First-principles data

Ta2NbWO8 (space group P-1)
functional: r²SCAN
remark: doubtful: the cell and its end members may not have kept one structure
formation energy referenced to the C2/m phases of Nb3WO8 and Ta3WO8: -7.676 meV/atom